Crystal; Space group; System; Method; Remark; Electron effective mass [m_0]; expt.
monoclinic ordered GeS0.5Se0.5; P2_1/c; -; rev-vdW-DF2; -; 0.26; -
trigonal HfSnS3Se; P3m1; ε_[1-100] = -1.2%, uniaxial; r2SCAN+rVV10; doubtful; 0.45; -
orthorhombic ordered Sn0.5Ge0.5O; Cmc2_1; -; rev-vdW-DF2; -; 0.45; -
Cd6S5Se; P3m1; -; PBE; -; 0.11; -
MnGa2O4; Fd-3m; -; r2SCAN; -; 0.29; -
monoclinic YIn2Al2N5; Cm; -; PBE; -; 0.22; -
monoclinic Ga2GeSiO7; Cm; -; PBE+D3(BJ); -; 0.33; -
rhombohedral NaInF4; R-3m; -; LDA; -; 0.52; -
trigonal ordered GaSe0.25S0.75; P3m1; (0001) plane strained biaxially by -1.6%; PBE+D3; -; 0.61; -
orthorhombic HfZrTi2O8; Imm2; (001) plane strained biaxially by +1.6%; mBJ; -; 1.08; -
trigonal ordered Cs0.5Li1.5S; P-3m1; -; r2SCAN+SOC; -; 0.44; -
tetragonal CaIn2Se4; I-42m; -; PBEsol; -; 0.17; -
orthorhombic TiO2 (titanium dioxide); Pbcn; lattice parameters set to GeO2 values; PBEsol; -; 1.25; unstrained TiO2 (anatase, I41/amd): electron mass = 1 m_e (approximate)
WMo3Te8; Imm2; +2% biaxial strain in the (010) plane, other dimensions held; PBE; doubtful; 0.79; -
monoclinic InBN2; Cm; -; PBE; -; 0.18; -
tetragonal SnCdO2; P4mm; lattice parameters set to SnGeO2 values; r2SCAN+rVV10; doubtful: the gap is so narrow that the bands may be inverted; 0.29; -